Formula  System  Functional  Remark  d_min(Al–O) [angstrom]  Length of the longest aluminum–oxygen bond [angstrom]  Al(surface)-Cl(adsorbate) bond distance [angstrom]
clean amorphous Al₂O₃ surface  surface Al atom (bonded to 4 O, and to Cl of the adsorbate; 1.0 Å below the adsorbate-free surface's top heavy atom) beside intact adsorbed HfCl4, coverage 0.90 × 10¹⁴ cm⁻²  r2SCAN+rVV10  one small patch, and a learned potential made the glass; at best metastable, as a reacted form is lower  1.76  1.99  2.35